DFT (LDA) run on Ti3PtSi4 (Pm) finished: density of states within about 0.2 eV of the Fermi level = 0.640 states/eV per atom